Calculated properties

antifluorite sodium polonide by G0W0 with spin-orbit coupling -> calculated band gap 2.2 eV
Li3U3P4 (I-43d) by DFT (PBE) -> calculated band gap 0.0 eV